Calculated properties

We ran harmonic transition-state theory on optB88-vdW//rev-vdW-DF2 on the step from cyclo[CH(O)CHCHCHCHCH]* and O* (initial state) to cyclo[CCHCH(O)CHCHCH]* and OH* (final state) on the Ru(101̄5) facet (remark: the same calculation in rev-vdW-DF2 missed its lab check on barriers) and found that its log10 k_fwd (s⁻¹ per site, unit coverages) at 200 °C is 0.6, its log10 k_fwd (s⁻¹ per site, unit coverages) at 300 °C is 2.8, its log10 k_fwd (s⁻¹ per site, unit coverages) at 400 °C is 4.3 and its log10 of the reverse reaction rate per site in s⁻¹ at unit coverages and 300 °C is 6.1.
We ran harmonic transition-state theory on RPBE//rev-vdW-DF2 on Al(CH₃)₂Br* → Al(CH₃)Br* + CH₃* on Mo(321) (remark: the saddle is mainly another motion than the bond's breaking; further bonds break past the saddle) and found that its base-10 logarithm of the forward reaction rate constant in s⁻¹ at 200 °C is 13.0, its base-10 logarithm of the forward reaction rate constant in s⁻¹ at 300 °C is 13.1, its base-10 logarithm of the forward reaction rate constant in s⁻¹ at 400 °C is 13.1, its log10 of the reverse reaction rate per site in s⁻¹ at unit coverages and 300 °C is 7.6 and its log10 of the fraction of gas-phase collisions with the surface that lead to reaction at 300 °C is 0.0.
When the decomposition of surface-bound CH₃CH₂OH to surface-bound CH₂CH₂OH and hydrogen adatom on Rh(111) is calculated with harmonic transition-state theory on r2SCAN+rVV10//rev-vdW-DF2 (remark: the same calculation in rev-vdW-DF2 missed its lab check on barriers; the slab's lower magnetic state isn't used), the base-10 logarithm of the forward reaction rate constant in s⁻¹ at 200 °C is 7.0, the base-10 logarithm of the forward reaction rate constant in s⁻¹ at 300 °C is 7.9, the base-10 logarithm of the forward reaction rate constant in s⁻¹ at 400 °C is 8.5, the log10 of the reverse reaction rate per site in s⁻¹ at unit coverages and 300 °C is 6.7 and the log10 of the fraction of gas-phase collisions with the surface that lead to reaction at 300 °C is -0.6.